Calculated properties

compound; space group; case; functional; remark; result
rhombohedral Ga3AlP2As2; R3m, #160; P_i⁰, 32-site supercell; DFT (PBE); -; greatest distance moved by any host atom 0.654 angstrom
trigonal Sc2O3; P-3m1, #164; (11-20) surface, 10.1 Å thick layer; DFT (PBEsol); -; ionization potential 4.9 eV
orthorhombic PtNiSn2; Pnnm, #58; -; SevenNet-l3i5 (machine-learned potential); -; bulk modulus B0 118 GPa
trigonal WMoSTe3; P3m1, #156; -; hybrid DFT (HSE06); -; "computed widest DOS gap near the Fermi level EF 0.619 eV; computed HOMO-LUMO energy gap ΔEHL 0.619 eV"
monoclinic PtCu3; C2/m, #12; -; MEAM (force field); -; average volume per atom 13 Å3/atom
tetragonal YCuAs2; P4/nmm, #129; (100) surface, 7.7 Å thick layer; DFT (LDA); -; work function 4.2 eV
cubic MnS2; Pa-3, #205; -; DFT (PBE); -; average volume per atom 14 Å3/atom
orthorhombic RuAsP; Pmn21, #31; As_Ru⁰, 24-atom supercell, elemental reference states; DFT (PBEsol); -; E_f 4.0 eV
rhombohedral NbSTe; R3m, #160; ultrathin sheet, 2L; DFT (LDA); -; density of states within about 0.2 eV of the Fermi energy 1.049 states/eV per atom
rhombohedral K5AuSb2; R-3m, #166; -; DFT (PBE); -; "Voigt–Reuss–Hill shear modulus 6.19 GPa; Young's modulus E in the Hill approximation 16.52 GPa; elastic constant C11 30.68 GPa; elastic constant C12 14.01 GPa; elastic constant C13 4.18 GPa"
CuNi3Sn2; Immm; (001) surface, 19.1 Å film; MACE-MPA-0 (machine-learned potential); -; γ_surf 0.8 J/m^2
SbTaSe4; Cm; sheet, 1 layer; DFT (LDA); doubtful: it includes the strain energy of another functional's geometry; formation enthalpy -0.3 eV per atom